DFT results

## a-InGaZnO4 cooled at a rate of 3 × 10¹² K/s, Zn atom (neighbours O at 1.84, 1.88 and 2.01 Å; nearest metal Ga at 3.13 Å; 2.01 Å from the defect) at an O vacancy (charge +1; the missing O was bonded to 1 In, 1 Ga and 1 Zn; nearest metals In at 2.0 Å, Zn at 2.0 Å, Ga at 2.6 Å, Ga at 3.2 Å and In at 3.8 Å)
LAK on r2SCAN geometries results
remark: not checked against measurements; a learned potential made the glass; it may ionize in a larger cell; the isotropic part lacks core polarization; this form is never the stable one in HSE06
⁶⁷Zn Fermi contact coupling constant: 32.4 MHz
smallest-magnitude ⁶⁷Zn A-tensor principal component: 28.4 MHz
⁶⁷Zn HFC tensor principal value of intermediate magnitude: 31.4 MHz
⁶⁷Zn HFC tensor principal value of greatest magnitude: 37.5 MHz